First-principles data

1. HgZn$_{3}$S$_{4}$ (P$\bar{4}$3m, no. 215): r2SCAN+rVV10 density 5.25 g cm⁻³, formation energy with respect to competing phases 27 meV per atom, E$_{coh}$ 3.03 eV/atom
2. Sc3Ge2Sb (Pmmn): r2SCAN+rVV10 density 5.31 g cm⁻³, formation energy with respect to competing phases 50 meV per atom, E$_{coh}$ 4.87 eV/atom, total DOS at the Fermi energy 0.40 per eV per atom
3. Cu2InS3 (Cc): r2SCAN density 4.72 g cm⁻³, formation energy with respect to competing phases -4 meV per atom, E$_{coh}$ 3.71 eV/atom, total DOS at the Fermi energy 0.49 per eV per atom
4. Mn$_{3}$Co$_{3}$Ga$_{2}$ (Pmmm, no. 47): r2SCAN density 7.82 g cm⁻³, formation energy with respect to competing phases 41 meV per atom, E$_{coh}$ 3.90 eV/atom, total DOS at the Fermi energy 0.53 per eV per atom
5. CaPbSe2 (P4/mmm): r2SCAN+rVV10 average volume per atom 27.6 Å3/atom
6. MnFeNi$_{4}$Rh$_{2}$ (P4mm, no. 99): r2SCAN enthalpy of formation -0.09 eV/atom
7. Mn$_{3}$P (I$\bar{4}$, no. 82): r2SCAN bulk modulus B 76 GPa
8. Li$_{31}$Zr$_{16}$N$_{31}$ (Cm, no. 8): HSE06 calculated energy band gap 1.30 eV
9. La$_{17}$GdO$_{24}$Cl$_{6}$ (P1, no. 1): HSE06 calculated energy band gap 4.35 eV
10. In$_{3}$Te$_{2}$ (P$\bar{3}$m1, no. 164): r2SCAN+rVV10 magnetic moment 0.00 μ_B/atom
11. germanium monoarsenide (GeAs) (C2/m, no. 12): r2SCAN density 4.50 g cm⁻³, formation energy with respect to competing phases 13 meV per atom, E$_{coh}$ 3.42 eV/atom; vs measured: GeAs (tetragonal high-pressure phase (distorted NaCl), quenched, I4mm): density = 6.1 g/cm³ (X-ray density)
12. KLiSc2Te4 (R-3m): r2SCAN+rVV10 magnetic moment 0.00 μ_B/atom
13. Nb$_{4}$MoTe$_{4}$ (I4/m, no. 87): r2SCAN+rVV10 density 7.72 g cm⁻³, formation energy with respect to competing phases 14 meV per atom, E$_{coh}$ 5.24 eV/atom
14. BaHgZn$_{3}$Te$_{5}$ (P2$_{1}$3, no. 198): r2SCAN+rVV10 bulk modulus B 35 GPa
15. CsB$_{3}$H (I4/mmm, no. 139): HSE06 calculated direct gap E$_{g}$^dir 1.12 eV
16. Cu2Cd5InS8 (P2): r2SCAN average volume per atom 23.2 Å3/atom
17. Tl$_{2}$YScTe$_{4}$ (R$\bar{3}$m, no. 166): r2SCAN+rVV10 magnetic moment 0.00 μ_B/atom
18. BaCa$_{4}$Te$_{5}$ (P6$_{3}$/mmc, no. 194): r2SCAN+rVV10 rigidity modulus 24 GPa, E-modulus 61 GPa
19. AlB2-type manganese diboride, face: (0 0 1): r2SCAN (001) surface energy (lowest-energy termination) 2.10 J/m^2, work function Φ of the (001) surface (lowest-energy termination) 3.54 eV
20. K$_{6}$FeSi$_{8}$ (P$\bar{1}$, no. 2): r2SCAN site magnetic moment (max.) 2.93 Bohr magnetons, saturation magnetization 0.00 T, FM stabilisation energy against the most favourable competing order -12 meV per magnetic atom
21. MgTaNb$_{2}$ (P4/nmm, no. 129): r2SCAN+rVV10 magnetic moment 0.00 μ_B/atom
22. LiBa$_{24}$Sb$_{6}$I$_{29}$ (C2/m, no. 12): HSEsol calculated energy band gap 0.89 eV
23. K$_{2}$BaAuBO$_{3}$ (P6$_{3}$/mmc, no. 194): HSE06 calculated direct gap E$_{g}$^dir 2.99 eV, calculated E$_{g}$ (with SOC) 2.90 eV
24. SiCl2 (Pnma): r2SCAN+rVV10 magnetic moment 0.00 μ_B/atom
25. LaRu$_{2}$SnN (Cmcm, no. 63): r2SCAN density 8.65 g cm⁻³, formation energy with respect to competing phases 105 meV per atom, E$_{coh}$ 5.47 eV/atom, total DOS at the Fermi energy 0.48 per eV per atom
26. Ti$_{3}$C$_{2}$Sb$_{2}$ (R$\bar{3}$m, no. 166): r2SCAN enthalpy of formation -0.75 eV/atom
27. CsCuPd$_{3}$Se$_{4}$(01$\bar{1}$2) surface (P3m1, no. 156): r2SCAN+rVV10 (remark: may be polar) surface energy γ 0.53 J/m^2
28. PbMg2ZrO6 (R-3): r2SCAN (remark: with spin-orbit coupling) formation energy with respect to competing phases 52 meV per atom
29. Hf$_{11}$RuN$_{16}$ (P2, no. 3): r2SCANh density 12.54 g cm⁻³
30. Nb$_{5}$Re$_{2}$Os(101) surface (I4/mmm, no. 139): r2SCAN surface energy γ 2.88 J/m^2
31. TaS2Cl2 (P-1): r2SCAN enthalpy of formation -1.19 eV/atom
32. MgNi$_{4}$As$_{2}$(211) surface (P4$_{2}$/mnm, no. 136), non-spin-polarized: r2SCAN WF 4.58 eV